* Ti2Sb (space group P63/mmc, hexagonal): r2SCAN meta-GGA E_form -0.41 eV atom⁻¹
* ZnSnTe2 (space group R-3m, rhombohedral), m/n superlattice, m = 1, n = 1: SG4 calculated E_gap 0.00 eV
* ThSi2-type yttrium disilicide (space group I41/amd, tetragonal): mBEEF (remark: doubtful: it includes the strain energy of another functional's geometry) E_form -0.47 eV atom⁻¹
* RuBi (space group Pnma): r2SCAN meta-GGA (remark: doubtful) E_form 0.32 eV atom⁻¹
* Rb2LaReN4 (space group I-4, tetragonal): HSE06 hybrid DFT atomic volume 21.8 Å3/atom
* Fe4MnCoPt4Ni2 (space group P4mm, tetragonal), m/n superlattice, m = 2, n = 2: HSE06 hybrid DFT magnetization M 1.82 μB per atom
* wurtzite gallium(III) arsenide: DFT (PBEsol) B0 70 GPa; vs experiment: GaAs (cubic, F-43m): bulk modulus 75 GPa
* Ni4BC (space group P-6m2, hexagonal), m/n superlattice, m = 1, n = 1: DFT-LDA electronic density of states near the Fermi level (within about 0.4 eV) 0.522 states/eV per atom
* BaSrCaSnO (space group Pmmm), 3 + 3 superlattice: DFT-LDA (remark: doubtful: it includes the strain energy of another functional's geometry) E_form -1.74 eV atom⁻¹
* Ta4MoWFe2 (space group P4/mmm, tetragonal), m/n superlattice, m = 1, n = 1: r2SCAN meta-GGA electronic density of states near the Fermi level (within about 0.4 eV) 0.687 states/eV per atom, spin polarization around the Fermi energy 16.17 %, largest local magnetic moment (spin contribution) 1.815 μB
* Mg2ZrTiO6 (space group R3), 1 + 1 superlattice: r2SCAN meta-GGA atomic volume 10.8 Å3/atom
* BaSrC4 (space group Cm), 1 + 1 superlattice: PET-OMat-S+D3(BJ) (machine-learned potential) B0 45 GPa
* Cu4Ge2TeSSe4 (space group Cm, monoclinic), m/n superlattice, m = 1, n = 1: rSCAN E_form -0.26 eV atom⁻¹
* Sc2NiRuGa2 (space group Pmma, orthorhombic), m/n superlattice, m = 2, n = 2: r²SCAN+rVV10 electronic density of states near the Fermi level (within about 0.4 eV) 0.715 states/eV per atom
* Ca2CdZnS4 (space group Pmm2, orthorhombic): SOGGA harmonic average of the effective mass of holes over crystal directions 1.462 m_e
* A15 V3Al: r²SCAN-L electronic density of states near the Fermi level (within about 0.4 eV) 1.475 states/eV per atom